Task: estimate the DFT-r2SCAN result for Sr2Zn3In5 (Ibam).
Answer: DOS at the Fermi level 0.32 per eV per atom

Q: What does DFT-r2SCAN give for SrPd6Al4 (P-6m2)?
A: The DOS at the Fermi level is 0.37 per eV per atom.

Q: What does DFT-r2SCAN give for BaAgF4 (I4/mcm)?
A: The Ag 4d orbital occupancy per atom is 9.3, the mean energy of the filled silver 4d states measured from the valence band edge is -2.52 eV, the Ba 5p orbital occupancy per atom is 5.9, the mean energy of the filled barium 5p states measured from the valence band edge is -9.76 eV, the F 2p orbital occupancy per atom is 5.7 and the mean energy of the filled fluorine 2p states measured from the valence band edge is -2.81 eV.

Task: estimate the DFT-r2SCAN result for NdCuAl (P-62m).
Answer: formation energy from the elements -0.41 eV per atom